DFT results

## Y3SnC (Pm-3m, no. 221)
optPBE-vdW results
density of states within about 0.4 eV of the Fermi level: 0.439 states/eV per atom

## HfZrGa6 (P4/mmm, no. 123), Al_Ga center (next to 8 Ga and 4 Hf), 1 out of 24
PBEsol results
density of states within about 0.4 eV of the Fermi level: 0.393 states/eV per atom

## Pd5AuAl6 (P2/m, no. 10), neutral v_Pd center (site 2 of 3), 24-atom simulation cell
LDA results
density of states within about 0.4 eV of the Fermi level: 0.283 states/eV per atom

## ZrW2MoN2 (P4mm), B substituting for N (next to 1 Mo and 5 W), 6.25% B
PBEsol results
density of states within about 0.4 eV of the Fermi level: 0.636 states/eV per atom

## Ni3In (P63/mmc), Ca substituting for In, 1 in 6
HSE06 results
density of states within about 0.4 eV of the Fermi level: 0.370 states/eV per atom
net spin moment of the cell: 10.37 μB
largest spin moment on one atom: 0.714 μB

## ZrCu3 (C2/m)
vdW-DF-C09 results
density of states within about 0.4 eV of the Fermi level: 0.868 states/eV per atom

## Ti4SnTe8 (I-4m2, no. 119), neutral Ti_Te center (3-fold site), 26-atom simulation cell
r2SCAN results
density of states within about 0.4 eV of the Fermi level: 0.386 states/eV per atom
spin polarisation near the Fermi level: 57.93 %
net spin moment of the cell: 9.709 μB
largest spin moment on one atom: 1.738 μB

## NiIn3 (P42/mnm, no. 136)
HSE06 results
density of states within about 0.4 eV of the Fermi level: 0.367 states/eV per atom

## TiAl3-type Pd3In, Pb_In center, 1 out of 8
HSE06 results
density of states within about 0.4 eV of the Fermi level: 0.284 states/eV per atom

## WC-type MoN (P-6m2, no. 187), La_Mo center, x_La = 5.56%
r2SCAN+rVV10+SOC results
density of states within about 0.4 eV of the Fermi level: 0.484 states/eV per atom

## Sr4MgZn3 (Pmm2, no. 25), Y_Sr center (next to 2 Mg and 5 Zn), 1 out of 16
PBEsol results
density of states within about 0.4 eV of the Fermi level: 0.883 states/eV per atom

## triclinic NbS3, Si_S center (site 4 of 6), 1 out of 24
rVV10 results
density of states within about 0.4 eV of the Fermi level: 0.200 states/eV per atom

## Y2Ga3Al3 (R-3m, no. 166)
HISS results
density of states within about 0.4 eV of the Fermi level: 0.288 states/eV per atom

## Mn3Fe6CoPt2 (Pmm2, no. 25)
PBEsol results
remark: doubtful
density of states within about 0.4 eV of the Fermi level: 1.044 states/eV per atom
spin polarisation near the Fermi level: -9.70 %
largest spin moment on one atom: 2.771 μB

## Zr3NbS8 (R-3m, no. 166), neutral v_S center (next to 3 Zr), 24-atom simulation cell
HISS results
density of states within about 0.4 eV of the Fermi level: 0.378 states/eV per atom

## RhPd8 (I4/mmm, no. 139)
vdW-DF-C09 results
density of states within about 0.4 eV of the Fermi level: 1.798 states/eV per atom